DFT results

r2SCAN meta-GGA run on CsCu3Sc2S5 in Cmcm, No. 63 finished: mean Bader atomic volume of cesium = 30.0 Å3, mean Bader atomic volume of copper = 13.4 Å3, mean Bader atomic volume of scandium = 10.2 Å3, mean Bader atomic volume of sulfur = 24.3 Å3
r2SCAN with spin–orbit coupling run on CaMnNiP2 in I-4m2 finished: magnetocrystalline anisotropy energy per unit volume = -0.51 MJ/m³, magneto-crystalline anisotropy energy E_MCA = -0.24 meV per magnetic atom, spin magnetization = 0.53 T
r2SCAN+rVV10 run on Nb2NiSe4S2 in C2/m, No. 12 finished: shear modulus G = 20.1 GPa, E = 52.0 GPa, Poisson ratio = 0.29, D_calc = 5.48 g cm⁻³, hydrostatic bulk modulus = 31.7 GPa, universal anisotropy factor AU = 6.0
r2SCAN meta-GGA run on ScPd5In4 in P4/mmm, No. 123 finished: ε1 at 633 nm = -4.3, imaginary permittivity ε″ at 633 nm = 11